Calculated properties

the reaction (CH3)2NNH2* → N(CH3)2* + NH2* on Mo(110) precovered with 8.0 Cl per nm² (1.12 nm² cell) was studied in optB88-vdW//rev-vdW-DF2 (remark: the same calculation in rev-vdW-DF2 missed its lab check on clean surfaces' barriers; the layer rearranges into a higher form than its reference, and a lower one may exist; the barrier may be too high, as the path starts above the reactants' lowest state), where its activation barrier from the adsorbed reactant equals 0.88 eV.
An O atom (bonded to 4 Ga at 1.87 to 2.23 Å) in Ga-Zn-O in the amorphous phase (Ga:Zn at. ratio 5:1) (quenched structure 8, no defects) was studied in r2SCAN with semicore states (remark: such values missed their lab check; a learned potential made the glass), where its quadrupole coupling C_Q of ¹⁷O equals 4.36 MHz.
a shorted capacitor of polar (Pca21) Hf0.5Zr0.5O2 (001) between O-ended IrO2(100) electrodes (8 cation planes thick, ordered alloy, rutile IrO2 strained to fit the film, abrupt single-domain model, polarization counted from cubic fluorite, with 1/2 N added for each outermost cation at its top interface, polarized toward the top interface) was studied in r2SCAN+rVV10 (remark: not checked against measurements), where its out-of-plane polarization in the film's middle as a share of the bulk's equals 86 %.
NiCp2 adsorbed on Ni/Si-terminated NiSi(111) precovered with 7.8 Ni per nm² (1.54 nm² cell) was studied in rev-vdW-DF2 (remark: an adsorbate's ring lies on the surface, and has nearly left its metal), where its shortest bond from adsorbate Ni to surface Si equals 2.29 Å, its shortest bond from adsorbate Ni to surface Ni equals 2.47 Å, its shortest bond from adsorbate C to surface Ni equals 2.05 Å, its longest C-C bond length within the adsorbate equals 1.48 Å and its longest Ni-C bond length within the adsorbate equals 2.27 Å.
Within HSE06 hybrid DFT, defect complex of C_O and H near the interface of amorphous Al₂O₃ on amorphous InGa₃Zn₂O₈ (in the amorphous InGa₃Zn₂O₈, 1.8 Å away from interface 1) (remark: one site in one model; its depth differs with its charge) is found to have a net spin moment (charge state +1) of 0.00 μB.
Si at the Ga position adjacent to N at the P position in zinc-blende GaP (charge 0, spin 1/2, about Cs symmetry, nucleus: Ga with 4 P at 2.35 to 2.42 Å, 4.08 Å from the atom with the most spin) was studied in HSE06 hybrid DFT (remark: probably depends on the cell's size; rough, as it's sensitive to the k-mesh; the isotropic part lacks core polarization), where its principal ⁶⁹Ga hyperfine value (smallest in size) equals 79.0 MHz, its principal ⁶⁹Ga hyperfine value (middle in size) equals 80.1 MHz and its principal ⁶⁹Ga hyperfine value (largest in size) equals 87.9 MHz.
The reaction Al* + 3 F* + HCOOH(g) → Al vacancy + AlF2(HCOO)(g) + HF(g) at a top Al atom (originally bonded to 6 F) on α-AlF3(01-12) at its sixfold site (1.92 nm² cell) was studied in rev-vdW-DF2//r2SCAN+rVV10 (remark: r2SCAN+rVV10 missed its lab check on which materials etch), where its overall reaction energy per atom removed equals 4.55 eV.
Within RPBE, Hf/Zn(0001) (single adatom) (remark: the same calculation in r2SCAN+rVV10 missed its lab check on barriers) is found to have a hopping diffusion barrier in the easiest direction of 0.880 eV.
N on B's site next to interstitial H in h-BN [P63/mmc] (at the measured lattice, charge -2, spin 1/2, about C1 symmetry, nucleus: B with 4 N at 1.53 to 1.56 Å, 1.56 Å from the atom with the most spin) was studied in PBEsol on HSE06 geometries, where its isotropic ¹¹B hyperfine coupling a equals -9.13 MHz, its axial ¹¹B hyperfine coupling b (A∥ = a + 2b) equals 1.90 MHz, its quadrupole coupling eQVzz/h of ¹¹B equals 0.68 MHz and its net spin on the atom (in its Voronoi cell) equals 0.004 electrons.
Within r2SCAN-D4//ωB97X-D3(BJ), the product complex of the gas-phase protolysis Cu(P(CH3)3)(acac) + HCl → Cu(P(CH3)3)Cl + Hacac (singlet; Hacac: acetylacetone (enol), acac: acetylacetonate) (remark: not checked against measurements) is found to have an enthalpy at 298 K relative to the separated reactants of -80.2 kJ/mol.
CH₃CH₂CH₂CH₂ on Al-terminated Ni₂Al₃(101̄1) was studied in RPBE//rev-vdW-DF2 (remark: the same calculation in rev-vdW-DF2 missed its lab check), where its formation energy (against CH4(g) and H2(g)) equals 2.72 eV.
Within rev-vdW-DF2, gaseous Sn(S2CNEt2)4 (of the crystal in space group C2/c, Z = 2 (primitive cell)) is found to have a dipole moment of 3.94 D, a lowest harmonic wavenumber of 13 cm-1 and a mean Sn-S bond length of 2.579 Å.
The etch step (*N)2(*NH)Si(OH) + H2O(g) + H2O(g) → (*N)2Si(OH)2···*NH2 + H2O(g) (H2O adding across the Si-N back bond (to *NH), with a second H2O as the proton's relay) on amorphous Si₃N₄ surface terminated with 4.3 NH₂ and 4.3 NH per nm² (Si centre, starting bond lengths Si–O 1.64 Å, Si–N 1.71, 1.79 and 1.86 Å, surface area per cell 1.16 nm²) was studied in r2SCAN+rVV10 (remark: one patch of a glass that a learned potential made; one site of one small amorphous model; other bonds change too; the surface is metastable, as it has a lower form), where its change in the cell's outward dipole (at the transition state, from the surface before the step) equals -0.12 e Å, its Hirshfeld charge of the reacting Si atom (at the transition state) equals 0.55 e and its Hirshfeld charge of the reacting N atom (at the transition state) equals -0.20 e.
Within r2SCAN+rVV10, a single Ag adatom on Hf(0001) (remark: this method missed its lab check on barriers; the slab's magnetism may be an artefact) is found to have a hopping diffusion barrier in the easiest direction of 0.111 eV.
Within r2SCAN ΔSCF on r2SCAN+rVV10 geometries, a C atom (in C6H16HfN2O; bonded to 3 H and N; one of 2 alike) of the adsorbed product of the step O-Hf(NEtMe)3* + O → O-HfO(NEtMe)2* + NEtMe (earlier: Hf(NEtMe)4 binds at O-H and loses NEtMe as HNEtMe) on OH-terminated α-cristobalite SiO₂(101) bearing 4.9 single Si–OH groups per square nanometer (θ = 0.61 nm⁻²) (remark: not checked against measurements; the product may have lower forms) is found to have a core-level C 1s binding-energy shift (relative to C bonded to 3 H and N in gaseous Hf(NEtMe)4, a mean over 4 such atoms) of 0.50 eV, an initial-state part of the C 1s shift (relative to C bonded to 3 H and N in gaseous Hf(NEtMe)4, a mean over 4 such atoms) of 1.11 eV and a final-state (screening) part of the C 1s shift (relative to C bonded to 3 H and N in gaseous Hf(NEtMe)4, a mean over 4 such atoms) of -0.61 eV.
solid Mn(C13H9)(CO)3 (C13H9 has SMILES c1ccc2c(c1)cc1cccc[c-]12) (crystal type: molecular, space group: P212121, formula units per primitive cell: 8) was studied in rev-vdW-DF2, where its density equals 1.567 g/cm³, its shortest lattice constant equals 8.626 Å, its middle lattice constant equals 10.128 Å and its longest lattice constant equals 29.516 Å.
an unsupported 3-cation-layer (111) slab cleaved from ferroelectric o-HfO₂ (Pca21) (P ∥ c, 4 × (O → 2 F) per face, 45 Å² cell) was studied in r2SCAN+rVV10 (remark: the same calculation in HSE06 missed its lab check; it may have no barrier to the lower form; only metastable; the k-mesh can miss a band edge), where its ionisation energy (from the bulk band edge, polarization's positive face) equals 9.37 eV and its ionisation energy (from the bulk band edge, polarization's negative face) equals 10.01 eV.
Within DD-r2SCAN, an O vacancy adjacent to Hf at the Ga position in β-Ga₂O₃ (Ga site: 6-fold O coordination, mean distance 2.00 Å, O site: 3-fold Ga coordination, mean distance 1.87 Å, net moment 1 μB (q = +2) and 0 μB (q = +1), metastable geometry for q = +2) (remark: one charge is never the lowest (negative U); the pair isn't bound at some charges) is found to have a transition level above valence band (+2/+1) of 2.31 eV and a transition level below conduction band (+2/+1) of 3.23 eV.
A Ge atom (bonded to 4 Cl) of intact adsorbed GeCl4 on Ru(0001)-p(2×2)-O (θ = 1/4, hcp sites) (θ = 0.99 nm⁻²) was studied in RPBE ΔSCF on r2SCAN+rVV10 geometries (remark: its lab check passed, but had no case like this; a 3p hole stands in for the 3d one; at best metastable, as a reacted form is lower), where its core-level Ge 3d5/2 binding energy (from the Fermi level, calibrated to one measured line) equals 31.29 eV.
The O atom (of those within 4 Å) whose 1s level changes most at an O vacancy (charge +2) in amorphous InGaZnO4 (cooled at 3 K/ps) was studied in LAK with a full core hole on r2SCAN geometries (remark: such values missed their lab check; a learned potential made the glass; some sites aren't minima in HSE06; some sites include a lasting rearrangement of the glass), where its centroid of the O K-edge absorption (over 528 to 548 eV, with 1 eV broadening, calibrated to ZnO's measured peak, highest of 38 sites) equals 539.07 eV, its scatter (1σ) of the centroid of the O K-edge absorption (over 38 sites) equals 0.30 eV, its centroid of the O K-edge absorption (over 528 to 548 eV, with 1 eV broadening, calibrated to ZnO's measured peak, mean over the 4 sites where it's bonded to 2 In and 2 Ga) equals 538.72 eV, its centroid of the O K-edge absorption (over 528 to 548 eV, with 1 eV broadening, calibrated to ZnO's measured peak, mean over the 5 sites where it's bonded to 2 In, 1 Ga and 1 Zn) equals 538.34 eV, its centroid of the O K-edge absorption (over 528 to 548 eV, with 1 eV broadening, calibrated to ZnO's measured peak, mean over the 3 sites where it's bonded to 3 In) equals 538.02 eV and its centroid of the O K-edge absorption (over 528 to 548 eV, with 1 eV broadening, calibrated to ZnO's measured peak, mean over the 3 sites where it's bonded to 1 In, 2 Ga and 1 Zn) equals 538.58 eV.
Within HSE06 ΔSCF on r2SCAN+rVV10 geometries, a surface O atom (bonded to H, and to C of the adsorbate; donating an H bond to O; 0.7 Å above the adsorbate-free surface's top heavy atom) beside reacted hexafluoroacetylacetone (enol) (turned into C5H3F6O3 (with OH from the slab, on Ge)) on Ge(100)-(2×1) slab with one OH at the same end of every dimer in a row and one H at the opposite end (θ = 0.78 nm⁻²) (remark: its lab check passed, but had no case like this; other products may be lower) is found to have a core-level O 1s binding energy (from the vacuum level of the adsorbate-free surface, calibrated to one measured line) of 537.32 eV.
Within HSE06 on r2SCAN geometries, an O atom (bonded to 3 In and 1 Ga; to 3 In without the defect; 3.54 Å from the defect) at interstitial H (charge -1; as H on metal; nearest metals In at 1.8 Å, In at 3.1 Å, In at 3.4 Å, In at 3.5 Å and In at 3.5 Å) in amorphous 4:1:1 indium-gallium-zinc oxide (remark: such values missed their lab check; a learned potential made the glass; usually not the lowest form at this charge) is found to have a quadrupole coupling C_Q of ¹⁷O of 2.90 MHz.
Within PBEsol ΔSCF on r2SCAN+rVV10 geometries, a Cl atom (bonded to Hf; Cl-Hf 2.31 Å; one of 2 alike) of intact adsorbed HfCl4 on bare diamond(100), with symmetric dimers (2×1) (coverage 0.99 per nm²) (remark: not checked against measurements; a lower magnetic state wasn't used) is found to have a core-level Cl 2p3/2 binding-energy shift (relative to Cl bonded to Hf in gaseous HfCl4) of -1.43 eV.
An O vacancy adjacent to Ge at the Y position in C-type Y₂O₃ (charge -2, spin 1/2, on the Y site with 6 O at a mean 2.28 Å, about C1 symmetry, nucleus: O with 1 Ge at 1.93 Å and 3 Y at 2.23 to 2.34 Å, 1.93 Å from the atom with the most spin) was studied in HSE06 hybrid DFT, where its principal ¹⁷O hyperfine value (smallest in size) equals -0.61 MHz, its principal ¹⁷O hyperfine value (middle in size) equals 1.46 MHz, its principal ¹⁷O hyperfine value (largest in size) equals -23.4 MHz and its core-polarization part of the isotropic ¹⁷O hyperfine coupling equals 5.67 MHz.
Si₂H₆(a) → SiH₃SiH₂(a) + H(a) on Si-terminated Mo₃Si(110) predosed to a coverage of 17.0 O atoms/nm² (A = 1.35 nm²) was studied in r2SCAN+rVV10//rev-vdW-DF2 (remark: the same calculation in rev-vdW-DF2 missed its lab check on clean surfaces' barriers; the layer has a lower arrangement that the search missed; the barrier may be too high, as the path starts above the reactants' lowest state; the surface itself rearranges; counts from the reactant's rearranged layer; the top may be too high, as its layer is in a higher form than the reactant's; the search may have missed a lower arrangement of the layer; may include a further rebuilding of the surface), where its energy of the transition state relative to the gas-phase reactant equals 4.00 eV.
Ta diffusion along the Σ3(111)[11̄0] symmetric tilt GB in fcc Rh was studied in RPBE (remark: the same calculation in r2SCAN missed its lab check), where its segregation energy from its most stable site in bulk Rh (negative if bound) equals -0.07 eV.
zinc blende Al0.75Sc0.25N with Zn on 4.17% of the cation sites and Si on 4.17% of the cation sites (stress-free, one quasi-random Al32Sc12Si2Zn2N48 cell) was studied in r2SCAN+rVV10, where its effective coordination number of Si equals 4.0, its mean bond length of Si equals 1.788 Å, its effective coordination number of N equals 3.8 and its mean bond length of N equals 1.928 Å.
Interstitial B at the Frank partial of vacancy type in Si [Fd-3m] (Burgers vector 1/3⟨111⟩, line along ⟨110⟩, fault plane (111), core structure: 5/7 ring, with every atom fourfold, one defect per 15.4 Å of line) was studied in r2SCAN meta-GGA, where its distance from B to its nearest atom (in the bulk, charge +1) equals 2.02 Å and its Löwdin charge of B (in the bulk, charge +1) equals -0.68 e.
the dissociation of adsorbed SiClI₃ into adsorbed SiI₃ and Cl on Mo/Si-terminated tetragonal MoSi₂(110) was studied in optB88-vdW//rev-vdW-DF2 (remark: not checked against measurements), where its reaction energy (each species adsorbed separately) equals -0.49 eV.
The reaction Br* + H* → HBr (ligand's removal by adsorbed hydrogen; following HBr → Br* + H*) on bare Al(111) (1.10 nm² cell) was studied in r2SCAN+rVV10 (remark: not checked against measurements), where its reaction energy (to the separated products) equals 1.22 eV, its reaction energy (to the adsorbed products, before desorption) equals 0.99 eV and its desorption energy of the gaseous product equals 0.22 eV.
Within HSE06 ΔSCF on r2SCAN geometries, an O vacancy adjacent to Li at the Mg position in periclase (MgO) (charge +1, atom: Li with 5 O at 1.92 to 2.15 Å, part of the defect) (remark: such values missed their lab check, which had only other elements) is found to have a core-level Li 1s binding-energy shift (relative to Li on Mg's site at charge -1) of 0.93 eV.
Within r2SCAN + one-dimensional multiphonon theory with HSE06 coupling, Ca on Ga's site next to a vacancy of Ga in wurtzite GaN [P63mc] (net spin 1 μB at charge +1 and 0 μB at charge 0) (remark: the same atoms are lower as another defect; from an extrapolated curve; depends on where the coupling is taken; such values missed their lab check badly, and real capture can be far faster) is found to have a direct multiphonon capture cross-section at 300 K (hole capture at charge 0) of 2.7e-14 cm².